{"compound": "rubidium cadmium nickel fluoride (Rb3CdNi2F9)", "space_group": "P-3m1", "method": "r2SCAN+U", "magnetic moment [Bohr magnetons per atom]": 0.00}
{"compound": "C12H8MnN8", "space_group": "P21", "method": "r2SCAN+rVV10", "CBM effective mass [mₑ]": 27.00}
{"compound": "copper tin fluoride (Cu2SnF8)", "space_group": "C2/m", "method": "DFT (r2SCAN)", "bulk elastic modulus [GPa]": 59}
{"compound": "Rb2IrNb3O12", "space_group": "R-3m", "method": "hybrid DFT (HSE06)", "calculated spin-resolved band gap (one channel) [eV]": 1.90}
{"compound": "C5H8N4O4", "space_group": "Cc", "method": "hybrid DFT (HSE06)", "calculated band gap [eV]": 4.92}
{"compound": "Cr2Pu5S12", "space_group": "C2/m", "method": "DFT (r2SCAN)", "calculated band gap [eV]": 0.11}
{"compound": "mercury zinc telluride (HgZnTe2)", "space_group": "Pmn21", "method": "r2SCAN+rVV10", "CBM effective mass [mₑ]": 0.06}
{"compound": "Sc4Rh3Pd intermetallic", "space_group": "R-3m", "method": "DFT (r2SCAN)", "450 nm reflectance [%]": 28, "550 nm reflectance [%]": 45, "633 nm reflectance [%]": 57, "650 nm reflectance [%]": 57}
{"compound": "Cs2MnP2Se6", "space_group": "P21/c", "method": "r2SCAN+rVV10", "magnetic moment [Bohr magnetons per atom]": 0.00}
{"compound": "calcium palladium germanide (Ca3Pd4Ge2)", "space_group": "C2/m", "method": "DFT (r2SCAN)", "interband contribution to ε2 at 0.5 eV": 61, "interband contribution to ε2 at 0.75 eV": 25, "interband contribution to ε2 at 1 eV": 25, "interband contribution to ε2 at 1.25 eV": 24, "interband contribution to ε2 at 1.5 eV": 21, "interband contribution to ε2 at 2 eV": 8.8}
{"compound": "manganese gallium oxide (MnGa4O8)", "space_group": "C2/m", "method": "r2SCAN+U", "CBM effective mass [mₑ]": 8.80}
{"compound": "lead manganese platinum oxide (PbMnPtO6)", "space_group": "P-31c", "method": "DFT (r2SCAN)", "electron effective mass for density of states calculations [mₑ]": 0.63, "conduction-band effective DOS at 300 K [cm⁻³]": 1.3e+19, "energy separation to the next conduction band of the same spin [eV]": 0.73, "effective hole mass [mₑ]": 4.2, "valence band DOS mass [mₑ]": 7.6, "NV (300 K) [cm⁻³]": 5.3e+20}